With r²SCAN+U, we obtain for Bi5Fe2O12 [C2/m] (remark: the magnetic order is undecided) a largest local moment of 3.93 μ_B, a saturation magnetic polarisation J_s of 0.41 T, an unsigned degree of spin polarisation at E_F of 96 % and an energy advantage of parallel spin alignment over the best alternative arrangement of 0.0 meV per magnetic atom.
With r2SCAN meta-GGA, we obtain for the (013) surface of Mn5Al [P2/m] a γ_surf of 1.61 J m-2.
Calculations on Zr2Au [I4/mmm] with r2SCAN meta-GGA yield an incompressibility of 128 GPa.
Calculations on WMoB [Fmmm] (temperature: 300) with PET-OMAD, anharmonic (SCPH), static frequency at 300 K, on a structure that the potential relaxed and DFT didn't yield a static frequency of the lowest Γ-point optical phonon at 300 K from SCPH with a machine-learned potential of 20 1/cm.